## a-In<sub>0.4</sub>O<sub>0.6</sub>, hydrogen substituting for oxygen (H<sub>O</sub>), site-averaged, E<sub>F</sub> at the VBM, chemical potentials referenced to molecular H<sub>2</sub> and O<sub>2</sub>
r2SCAN results
remark: the same calculation in HSE06 failed its lab check; a learned potential made the glass
formation energy (charge +1): 1.29 eV

## a-Ta<sub>0.2857</sub>O<sub>0.7143</sub>, chromium substituting for tantalum (Cr<sub>Ta</sub>), site-averaged, E<sub>F</sub> at the VBM, referenced to bcc Cr and bcc Ta
r2SCAN results
remark: the same calculation in HSE06 failed its lab check; a learned potential made the glass
formation energy (charge +1): 3.68 eV
formation energy (charge 0): 4.88 eV
formation energy (charge -1): 6.41 eV
formation energy (charge -2): 8.31 eV
formation energy (charge -3): 11.76 eV

## amorphous InGaZnO4, interstitial Pt, mean over sites, Fermi level at the valence band's top, against fcc Pt
r2SCAN results
remark: the same calculation in HSE06 failed its lab check; a learned potential made the glass
formation energy (charge +3): -0.51 eV
formation energy (charge +2): -0.49 eV
formation energy (charge +1): 1.16 eV
formation energy (charge 0): 2.39 eV

## a-Si<sub>0.3636</sub>N<sub>0.1818</sub>O<sub>0.4545</sub>, chlorine substituting for oxygen (Cl<sub>O</sub>), site-averaged, E<sub>F</sub> at the VBM, chemical potentials referenced to molecular Cl<sub>2</sub> and O<sub>2</sub>
r2SCAN results
remark: the same calculation in HSE06 failed its lab check in oxides; a learned potential made the glass
formation energy (charge +1): 2.79 eV
formation energy (charge 0): 5.03 eV
formation energy (charge -1): 7.00 eV

## a-Al<sub>0.5</sub>N<sub>0.5</sub>, ytterbium substituting for aluminum (Yb<sub>Al</sub>), site-averaged, E<sub>F</sub> at VBM, μ from fcc Yb and fcc Al
r2SCAN results
remark: the same calculation in HSE06 failed its lab check in oxides; a learned potential made the glass
formation energy (charge +1): 1.37 eV
formation energy (charge 0): 1.31 eV
formation energy (charge -1): 3.17 eV

## a-Sn<sub>0.3333</sub>O<sub>0.6667</sub>, interstitial chlorine (Cl<sub>i</sub>), average over sites, Fermi level at the valence band maximum, referenced to the Cl<sub>2</sub> molecule
HSE06 results
remark: this method failed its lab check; a learned potential made the glass
formation energy (charge +1): 0.04 eV
formation energy (charge 0): 2.45 eV
formation energy (charge -1): 4.18 eV